DFT results

Formula & Space group & Case & Functional & Mean distance from Mg to its 3 nearest neighbours [Å] & Mean distance from Cd to its 3 nearest neighbours [Å] \\
\hline
MgCdScN & P2/c & 2 + 2 superlattice & r2SCAN meta-GGA & 2.099 & 2.376 \\